compound  symmetry  experimental value  theory  remark  result
trigonal barium zinc oxide (BaZnO$_{2}$)  #152  -  r²SCAN  -  equilibrium crystal shape (ECS) elongation 1; Wulff shape flatness 1.16; percentage area of the main crystallographic form in the equilibrium habit 22 %; area-weighted mean surface energy from the Wulff construction 0.91 J/m^2; energy of formation for a particle 5 nanometres in size -2.144 eV/atom; Wadell sphericity of the Wulff polyhedron 0.967
trigonal HgBi$_{2}$  #164  -  r²SCAN+rVV10  -  equilibrium crystal shape (ECS) elongation 1; Wulff shape flatness 1.18; percentage area of the main crystallographic form in the equilibrium habit 40 %; area-weighted mean surface energy from the Wulff construction 0.44 J/m^2; energy of formation for a particle 5 nanometres in size 0.170 eV/atom; Wadell sphericity of the Wulff polyhedron 0.94
Hf4AlSi  I422  -  r²SCAN  -  equilibrium crystal shape (ECS) elongation 1; Wulff shape flatness 1.026; area-weighted mean surface energy from the Wulff construction 2.15 J/m^2; energy of formation for a particle 5 nanometres in size -0.235 eV/atom; Wadell sphericity of the Wulff polyhedron 0.96
rhombohedral Nb$_{5}$Al$_{2}$C$_{3}$  #166  -  r²SCAN  -  equilibrium crystal shape (ECS) elongation 1.2; Wulff shape flatness 1; percentage area of the main crystallographic form in the equilibrium habit 44 %; area-weighted mean surface energy from the Wulff construction 2.34 J/m^2; energy of formation for a particle 5 nanometres in size -0.361 eV/atom; Wadell sphericity of the Wulff polyhedron 0.93
monoclinic ZrTa$_{3}$N$_{6}$  #11  -  r²SCAN  -  equilibrium crystal shape (ECS) elongation 1.15; Wulff shape flatness 1.36; percentage area of the main crystallographic form in the equilibrium habit 33.5 %; area-weighted mean surface energy from the Wulff construction 1.48 J/m^2; energy of formation for a particle 5 nanometres in size -1.242 eV/atom; Wadell sphericity of the Wulff polyhedron 0.87
tetragonal CsRb$_{2}$SiF$_{7}$  #127  -  r²SCAN  -  equilibrium crystal shape (ECS) elongation 1.61; Wulff shape flatness 1; percentage area of the main crystallographic form in the equilibrium habit 49 %; area-weighted mean surface energy from the Wulff construction 0.27 J/m^2; energy of formation for a particle 5 nanometres in size -3.294 eV/atom; Wadell sphericity of the Wulff polyhedron 0.90
rhombohedral Ti$_{3}$N  #167  -  r²SCAN+rVV10  -  equilibrium crystal shape (ECS) elongation 1.09; Wulff shape flatness 1; percentage area of the main crystallographic form in the equilibrium habit 51 %; area-weighted mean surface energy from the Wulff construction 2.557 J/m^2; energy of formation for a particle 5 nanometres in size -0.828 eV/atom; Wadell sphericity of the Wulff polyhedron 0.96
stannite copper cadmium germanium selenide  #121  -  r²SCAN+rVV10  -  equilibrium crystal shape (ECS) elongation 1; Wulff shape flatness 1.35; area-weighted mean surface energy from the Wulff construction 0.57 J/m^2; energy of formation for a particle 5 nanometres in size -0.297 eV/atom; Wadell sphericity of the Wulff polyhedron 0.94; relative area of the {001} form in the equilibrium morphology 19.5 %
monoclinic LiTaSiO$_{5}$  #14  -  r²SCAN  with most of the surface rearranged  equilibrium crystal shape (ECS) elongation 1.01; Wulff shape flatness 1.05; percentage area of the main crystallographic form in the equilibrium habit 34 %; area-weighted mean surface energy from the Wulff construction 1.17 J/m^2; energy of formation for a particle 5 nanometres in size -2.871 eV/atom; Wadell sphericity of the Wulff polyhedron 0.91
triclinic HfZr$_{3}$O$_{8}$  #2  -  r²SCAN+rVV10  -  equilibrium crystal shape (ECS) elongation 1.02; Wulff shape flatness 1.12; percentage area of the main crystallographic form in the equilibrium habit 25 %; area-weighted mean surface energy from the Wulff construction 1.54 J/m^2; energy of formation for a particle 5 nanometres in size -3.666 eV/atom; Wadell sphericity of the Wulff polyhedron 0.89
EuOs2P2  I4/mmm  -  r²SCAN  -  equilibrium crystal shape (ECS) elongation 1; Wulff shape flatness 1.87; percentage area of the main crystallographic form in the equilibrium habit 22 %; area-weighted mean surface energy from the Wulff construction 1.39 J/m^2; energy of formation for a particle 5 nanometres in size -0.585 eV/atom; Wadell sphericity of the Wulff polyhedron 0.90
W  Im-3m  mean surface energy = 2.765 J/m²  r²SCAN  -  equilibrium crystal shape (ECS) elongation 1; Wulff shape flatness 1; area-weighted mean surface energy from the Wulff construction 3.667 J/m^2; energy of formation for a particle 5 nanometres in size 0.452 eV/atom; Wadell sphericity of the Wulff polyhedron 0.97
rhombohedral LiScZn$_{17}$  #160  -  r²SCAN+rVV10  -  equilibrium crystal shape (ECS) elongation 1.01; Wulff shape flatness 1; percentage area of the main crystallographic form in the equilibrium habit 27 %; area-weighted mean surface energy from the Wulff construction 1.20 J/m^2; energy of formation for a particle 5 nanometres in size 0.007 eV/atom; Wadell sphericity of the Wulff polyhedron 0.96
orthorhombic CrNi$_{5}$  #65  -  r²SCAN+rVV10  -  equilibrium crystal shape (ECS) elongation 1.01; Wulff shape flatness 1; area-weighted mean surface energy from the Wulff construction 2.73 J/m^2; energy of formation for a particle 5 nanometres in size 0.261 eV/atom; Wadell sphericity of the Wulff polyhedron 0.94
orthorhombic Ti$_{4}$N  #65  -  r²SCAN+rVV10  -  equilibrium crystal shape (ECS) elongation 1.06; Wulff shape flatness 1; percentage area of the main crystallographic form in the equilibrium habit 24 %; area-weighted mean surface energy from the Wulff construction 2.457 J/m^2; energy of formation for a particle 5 nanometres in size -0.590 eV/atom; Wadell sphericity of the Wulff polyhedron 0.95
hexagonal Hf$_{5}$CuSb$_{3}$  #193  -  r²SCAN+rVV10  -  equilibrium crystal shape (ECS) elongation 1.14; Wulff shape flatness 1; percentage area of the main crystallographic form in the equilibrium habit 52 %; area-weighted mean surface energy from the Wulff construction 1.599 J/m^2; energy of formation for a particle 5 nanometres in size -0.324 eV/atom; Wadell sphericity of the Wulff polyhedron 0.94
Sr2Pd6Sb  C2/m  -  r²SCAN+rVV10  -  equilibrium crystal shape (ECS) elongation 1.05; Wulff shape flatness 1.052; percentage area of the main crystallographic form in the equilibrium habit 12 %; area-weighted mean surface energy from the Wulff construction 1.26 J/m^2; energy of formation for a particle 5 nanometres in size -0.402 eV/atom; Wadell sphericity of the Wulff polyhedron 0.96
orthorhombic CaLa$_{2}$Zn$_{8}$  #71  -  r²SCAN+rVV10  -  equilibrium crystal shape (ECS) elongation 1.02; Wulff shape flatness 1.047; percentage area of the main crystallographic form in the equilibrium habit 27 %; area-weighted mean surface energy from the Wulff construction 1.15 J/m^2; energy of formation for a particle 5 nanometres in size -0.128 eV/atom; Wadell sphericity of the Wulff polyhedron 0.96
monoclinic Rb$_{2}$Bi$_{4}$Se$_{7}$  #11  -  r²SCAN+rVV10  -  equilibrium crystal shape (ECS) elongation 1.14; Wulff shape flatness 1.021; percentage area of the main crystallographic form in the equilibrium habit 18 %; area-weighted mean surface energy from the Wulff construction 0.38 J/m^2; energy of formation for a particle 5 nanometres in size -0.642 eV/atom; Wadell sphericity of the Wulff polyhedron 0.93
TiNb  Cmmm  -  r²SCAN  -  equilibrium crystal shape (ECS) elongation 1.01; Wulff shape flatness 1.024; percentage area of the main crystallographic form in the equilibrium habit 35 %; area-weighted mean surface energy from the Wulff construction 2.07 J/m^2; energy of formation for a particle 5 nanometres in size 0.334 eV/atom; Wadell sphericity of the Wulff polyhedron 0.96
NiAs-type vanadium monophosphide  -  -  r²SCAN  -  equilibrium crystal shape (ECS) elongation 1.25; Wulff shape flatness 1; percentage area of the main crystallographic form in the equilibrium habit 45 %; area-weighted mean surface energy from the Wulff construction 1.73 J/m^2; energy of formation for a particle 5 nanometres in size -0.723 eV/atom; Wadell sphericity of the Wulff polyhedron 0.93
CaSc2O4  Pnma  -  r²SCAN  -  equilibrium crystal shape (ECS) elongation 1.06; Wulff shape flatness 1.095; percentage area of the main crystallographic form in the equilibrium habit 35 %; area-weighted mean surface energy from the Wulff construction 1.39 J/m^2; energy of formation for a particle 5 nanometres in size -3.561 eV/atom; Wadell sphericity of the Wulff polyhedron 0.93
monoclinic Ni$_{5}$Pd$_{7}$  #12  -  r²SCAN  -  equilibrium crystal shape (ECS) elongation 1.01; Wulff shape flatness 1.04; percentage area of the main crystallographic form in the equilibrium habit 35 %; area-weighted mean surface energy from the Wulff construction 1.63 J/m^2; energy of formation for a particle 5 nanometres in size 0.192 eV/atom; Wadell sphericity of the Wulff polyhedron 0.92
trigonal K$_{2}$Hg$_{6}$Sn  #164  -  r²SCAN+rVV10  -  equilibrium crystal shape (ECS) elongation 1.07; Wulff shape flatness 1; percentage area of the main crystallographic form in the equilibrium habit 34 %; area-weighted mean surface energy from the Wulff construction 0.44 J/m^2; energy of formation for a particle 5 nanometres in size -0.131 eV/atom; Wadell sphericity of the Wulff polyhedron 0.96